Hf5Au (P4/mmm)
functional: optB88-vdW
electronic density of states near the Fermi level (within about 0.2 eV): 1.063 states/eV per atom

ZnN6 (C2)
functional: DFT (r2SCAN)
distance from nitrogen to the closest atom in its first coordination shell: 1.133 Å
maximum distance from N to its first-shell neighbors: 1.222 Å

C1 Si7 (I-42m)
functional: DFT (r2SCAN)
volume per atom: 17 A^3/atom

S6 Se2 Sn3 Zr1 (C2/m)
functional: DFT (r2SCAN)
E_form: -0.8 eV/atom

chalcopyrite ZnGeSb2, +3% biaxial strain in (001), no Poisson relaxation
functional: DFT (r2SCAN)
energy relative to the unstrained structure: 17.50 meV/atom
direction-averaged in-plane stress σip (positive for tension): 3.076 GPa

Mo1 S3 Sn1 Te1 (P3m1)
functional: rVV10
remark: without LO-TO splitting
ω_max(Γ): 405 cm-1

Cs1 H1 S1 (I4/m)
functional: r2SCAN-L
calculated direct band gap: 3.650 eV

anti-ReO3 Cu3N, biaxial ε∥ = +2.4%, (110) plane
functional: hybrid DFT (HSE06)
mass density: 5.965 g/cm³
average nearest-neighbor distance: 1.921 Å
distance from nitrogen to the closest atom in its first coordination shell: 1.910 Å
maximum distance from N to its first-shell neighbors: 1.955 Å
ε⊥ (normal to the (110) plane): -2.390 %
measured: unstrained Cu3N (D0_9, Pm-3m): density = 5.84 g/cm³

SnSiO4 (I-4)
functional: DFT (r2SCAN)
lattice parameter a: 5.251 Å
cell length c: 7.780 Å
mass density: 3.263 g/cm³
average nearest-neighbor distance: 1.677 Å
distance from silicon to the closest atom in its first coordination shell: 1.625 Å
maximum distance from Si to its first-shell neighbors: 1.625 Å

Ag3 Cd1 In2 Pd3 Pt3 (Cmm2)
functional: PET-OMat-S (machine-learned potential)
remark: without LO-TO splitting
ω_max(Γ): 179 cm-1

Al1 Mn1 Nb1 (P6_3/mmc), keeping the TiNbAl lattice
functional: TM
magnetic moment: 0.9 μB per atom

Cd1 Hg1 Se1 Te1 (P-6m2)
functional: v2-sregTM
remark: doubtful: the gap is so narrow that the bands may be inverted
average electron effective mass: 0.16 m0

Zr2MgIn (Pmmm)
functional: PET-OMAD-S (machine-learned potential)
remark: without LO-TO splitting
ω_max(Γ): 275 cm-1

Ag1 As1 Cl6 K1 (C2)
functional: DFT (PBEsol)
arithmetic mean of the Voigt and Reuss shear moduli: 4.65 GPa
E_Hill: 12.45 GPa
ν (Hill average): 0.337
longitudinal wave velocity of the polycrystalline aggregate: 2.601 km s⁻¹
isotropic aggregate VS: 1.289 km s⁻¹
Debye characteristic temperature from elastic data: 140.8 K

Mo1 Se3 Te1 V1 (P3m1)
functional: rVV10
lowest q = 0 optical phonon frequency ν_opt (minus sign if imaginary): 23.36 cm-1

CdHgZn2S4 (I-4)
functional: Stillinger-Weber (force field)
arithmetic mean of the Voigt and Reuss shear moduli: 28.39 GPa
E_Hill: 75.47 GPa
elastic stiffness c11: 106.0 GPa
elastic stiffness c12: 59.27 GPa
elastic stiffness c13: 57.48 GPa
elastic stiffness c33: 101.9 GPa

MgAl2O4 (Cmcm)
functional: hybrid DFT (HSE06)
calculated direct band gap: 7.125 eV

Ce1 H1 Se1 (P6_3/mmc)
functional: MACE-MPA-0 (machine-learned potential)
lowest q = 0 optical phonon frequency ν_opt (minus sign if imaginary): 93.54 cm-1

Cl6 Ge1 Rb1 Sc1 (P312), biaxial ε∥ = -2.25%, (10-10) plane
functional: hybrid DFT (HSE06)
lowest q = 0 optical phonon frequency ν_opt (minus sign if imaginary): 15.97 cm-1

Cu1 F6 Li1 Sr1 (P312), +2.25% strain applied along the [1-100] axis
functional: DFT (LDA)
magnetic moment: 0.2 μB per atom

Ge1 Sc1 Y1 (P4/nmm)
functional: PET-OMat-S (machine-learned potential)
lowest q = 0 optical phonon frequency ν_opt (minus sign if imaginary): 94.50 cm-1

In2 Ni3 Sn1 (P6/mmm)
functional: DFT (r2SCAN)
electronic density of states near the Fermi level (within about 0.2 eV): 0.522 states/eV per atom

Al1 In1 N4 Y2 (P3m1)
functional: DFT (PBEsol)
incompressibility: 129 GPa

Ga4 Lu1 S8 Sc1 (C2/m)
functional: PET-MAD-S 1.6 (machine-learned potential)
volume per atom: 21 A^3/atom